Calculated properties

Within SOGGA, Ti2Ta2GeSi in P4mm, No. 99 is found to have a stiffness matrix element C33 of 367.3 GPa, a stiffness matrix element C44 of 90.45 GPa and a ν_H of 0.309.

MgCa5 in P-6m2, No. 187 was studied in rev-vdW-DF2, where its density of electronic states g(E) within roughly 0.2 eV on either side of the Fermi level equals 1.149 states/eV per atom.

Within SCAN, GaInBP3 in P3m1, No. 156 ((0001) in-plane biaxial strain of +1%) is found to have a calculated energy band gap of 0.43 eV.

Within r2SCAN meta-GGA, BaZnO2 (barium zincate) in P3121, No. 152 (-2.4% [0001] uniaxial strain) is found to have a lowest zone-centre optic mode frequency (negative when imaginary) of 79.00 cm-1, a direction-averaged optical dielectric constant of 3.874, an isotropically averaged refractive index n(λ → ∞) of 1.968 and a birefringence n_∥ − n_⊥ relative to the optic axis of 0.006.

Within DFT (PBEsol), AlIn2ScN4 in Cmmm, No. 65 (external pressure of 1.5 GPa) (remark: without LO-TO splitting) is found to have an ω_max(Γ) of 652 cm-1.

SnGe5N8 in F-43m, No. 216 ((001) in-plane biaxial strain of +0.8%) was studied in r2SCAN meta-GGA (remark: doubtful), where its κ_ph ∥ c at 300 K equals 31.70 W/(m K).

Bi2OSe2 in C2/m, No. 12 was studied in PBEsol+D3(BJ) (remark: doubtful: it includes the strain energy of another functional's geometry), where its formation enthalpy equals -0.62 eV per atom.

Within r2SCAN meta-GGA, AuPd2Sc3 in P4/mmm, No. 123 (at the lattice parameters of Sc3Pd2Ni) is found to have a mean distance to the closest neighbouring atom of 2.802 Å and a mean distance d_avg of the 8 nearest atoms from the Au site of 2.847 Å.

CdLuNO in Pmma was studied in r2SCAN+D4 (remark: without LO-TO splitting), where its ω_max(Γ) equals 536 cm-1.

Al2GaInLa in Cmcm, No. 63 was studied in r2SCAN meta-GGA, where its density of electronic states g(E) within roughly 0.4 eV on either side of the Fermi level equals 0.440 states/eV per atom, its highest Γ-point phonon frequency of the simulation cell equals 292.3 cm-1 and its mixing energy relative to LaGa2Al2 and LaIn2Al2 in the I4/mmm structure equals 3.527 meV per atom.

Within HSE06 hybrid DFT, ZnCu3Ag2 in P4/mmm, No. 123 is found to have a volume per atom of 14.3 Å3/atom.

Within r2SCAN meta-GGA, Ba2VS2Se2 in I4/mmm is found to have a density of electronic states g(E) within roughly 0.2 eV on either side of the Fermi level of 0.420 states/eV per atom, a spin polarization near E_F of 93.04 % and a maximum spin magnetic moment on a single atom of 1.270 μ_B.

CaBaTe2 in P4/mmm, No. 123 was studied in r2SCAN meta-GGA (remark: doubtful: two programs disagree under PBEsol), where its κ_l,avg (300 K) equals 2.281 W/(m K), its in-plane (⊥ c) lattice thermal conductivity at 300 K equals 2.369 W/(m K), its κ_ph ∥ c at 300 K equals 2.106 W/(m K) and its average lattice thermal conductivity of the isotopically pure crystal at 300 K equals 2.295 W/(m K).

Within HSEsol, Cs3O4F in I4/mmm, No. 139 is found to have a calculated energy band gap of 0.00 eV.

Within r2SCAN meta-GGA, Fr2CsAuF6 in Fm-3m is found to have a ρ_calc of 6.348 g cm⁻³, a mean distance to the closest neighbouring atom of 2.457 Å, a cell parameter a of 9.765 Å and a mean distance d_avg of the 6 nearest atoms from the Au site of 2.125 Å.

phi-AgIn2 in I4/mcm (-3% biaxial strain in the (001) plane, other dimensions held) was studied in r2SCAN meta-GGA (remark: doubtful: the k-mesh, or the interpolation on it, may be too coarse), where its min. Ag–1NN distance equals 2.868 Å and its longest Ag–neighbour distance in the first coordination sphere equals 2.891 Å.

Ga2InScN4 in P2/m, No. 10 (+1% [001] uniaxial strain) was studied in PET-MAD-S 1.6+D3(BJ) (machine-learned potential), where its elastic strain energy equals 1.093 meV per atom and its uniaxial stress σ (positive in tension) equals 3.170 GPa.

Within DFT (PBEsol), V3TaC2N2 in P3m1, No. 156 is found to have a compression modulus of 321 GPa.

Within DFT (PBEsol), RhV8 in I4/mmm, No. 139 (+1.2% [001] uniaxial strain) (remark: without LO-TO splitting) is found to have an ω_max(Γ) of 329 cm-1.

ScCaSe2 in R-3m, No. 166 was studied in HSE12s+SOC, where its density of electronic states g(E) within roughly 0.2 eV on either side of the Fermi level equals 0.396 states/eV per atom and its ⟨v_F⟩ equals 5.596 10⁵ m/s.

Within DFT (PBEsol), IrLaAs2 in R-3m, No. 166 is found to have a calculated energy band gap of 0.00 eV.

Within TM, AgPdN2 in R-3m, No. 166 is found to have a volume per atom of 12.5 Å3/atom.

CdHe2HfF6 in Fm-3m, No. 225 was studied in DFT (PBEsol), where its lowest zone-centre optic mode frequency (negative when imaginary) equals 36.50 cm-1, its direction-averaged optical dielectric constant equals 2.140, its isotropically averaged refractive index n(λ → ∞) equals 1.463 and its birefringence n_∥ − n_⊥ relative to the optic axis equals 0.000.

Within r2SCAN+rVV10, SnPtTe3S in P3m1, No. 156 is found to have a volume per atom of 26.3 Å3/atom.